With r2SCAN, we obtain for an In atom (bonded to 5 O at 2.06 to 2.22 Å) in a-InGaO (In:Ga = 2:1) (non-defective cell, melt-quench realization 5) (remark: such values missed their lab check, which had only other elements; a learned potential made the glass) a ¹¹⁵In C_Q of 161 MHz and a quadrupolar asymmetry parameter ηQ of 0.55.

Calculations on an In atom (bonded to 5 O; to 6 O without the defect; 2.90 Å from the defect) at an O vacancy holding one H (charge +1; as H on metal; the missing O was bonded to 4 In; nearest metals In at 2.1 Å, In at 2.1 Å, In at 2.5 Å, In at 2.9 Å and Zn at 3.7 Å) in amorphous InGaZnO_x (In/Ga/Zn molar ratio 10/1/1) with LAK on r2SCAN geometries (remark: such values missed their lab check, which had only other elements; a learned potential made the glass; the sign means little, as η is near 1) yield a ¹¹⁵In C_Q of -146 MHz.

With r2SCAN, we obtain for an In atom (bonded to 6 O; 3.61 Å from the defect) at an O vacancy (charge 0; the missing O was bonded to 3 In and 2 Zn; nearest metals In at 1.5 Å, In at 2.3 Å, In at 2.4 Å, Zn at 2.4 Å and Zn at 2.5 Å) in amorphous In-Ga-Zn oxide (In:Ga:Zn = 4:1:1) (remark: such values missed their lab check, which had only other elements; a learned potential made the glass) a ¹¹⁵In C_Q of 119 MHz and a quadrupolar asymmetry parameter ηQ of 0.62.

With HSE06 on r2SCAN geometries, we obtain for an In atom (bonded to 6 O at 2.07 to 2.57 Å) in non-crystalline In2O3 (non-defective cell, melt-quench realization 6) (remark: such values missed their lab check, which had only other elements; a learned potential made the glass) a ¹¹⁵In C_Q of -178 MHz.